First-principles data

Task: estimate the r2SCAN+rVV10 result for interstitial Li in In3AlAs4 in P-43m (an ordered alloy).
Answer: net atomic charge of Li from Bader analysis, defect charge state +1 0.87 e

Task: estimate the DFT-r2SCAN result for Li(Ga) in alpha-Ga₂O₃.
Answer: net atomic charge of Li from Bader analysis, defect charge state +2 0.88 e, net atomic charge of Li from Bader analysis, defect charge state 0 0.89 e and net atomic charge of Li from Bader analysis, defect charge state -2 0.90 e

Q: What does r2SCAN+rVV10 give for Li(Pb) in galena (PbS) in Fm3̄m?
A: The net atomic charge of Li from Bader analysis, defect charge state -1 is 0.91 e.

Task: estimate the DFT-r2SCAN result for Li(Y) in yttrium aluminum nitride YAl₃N₄ in Cm (chemically ordered alloy).
Answer: net atomic charge of Li from Bader analysis, defect charge state +2 0.86 e, net atomic charge of Li from Bader analysis, defect charge state +1 0.86 e, net atomic charge of Li from Bader analysis, defect charge state 0 0.85 e, net atomic charge of Li from Bader analysis, defect charge state -1 0.87 e and net atomic charge of Li from Bader analysis, defect charge state -2 0.87 e